DFT results

- Co6LuMgTi4 (I4/mmm): DFT (PBEsol) formation energy -0.4 eV/atom